First-principles data

formula	case	method	remark	upward displacement of the departing fragment at t = 13.5 fs [Å]	upward displacement of the departing fragment at t = 24.76 fs [Å]	upward displacement of the departing fragment at t = 39.91 fs [Å]	upward displacement of the departing fragment at t = 57.35 fs [Å]	upward displacement of the departing fragment at t = 78.63 fs [Å]	upward displacement of the departing fragment at t = 112.2 fs [Å]
hydroxylated monoclinic HfO2(-111) surface (terminal OH 2.3 nm⁻², bridging OH 2.3 nm⁻²) after OH-to-F substitution of 4.6 nm⁻²	recoil ejection of HfF from the surface, 19.54 eV recoil along the outward surface normal applied to HfF as a unit, bridging ligands included, 5 Hf-O, 1 Hf-F and 1 F-Hf surface bonds, Hf 1.19 Å beneath the topmost atom, 1.31 nm² supercell, T = 0 K, single MD trajectory, fragment taken as the kicked atoms with any ligands carried along, less any that detached	r²SCAN molecular dynamics	may be off, as the trajectory didn't conserve energy well	0.58	1.01	1.53	2.04	2.52	3.02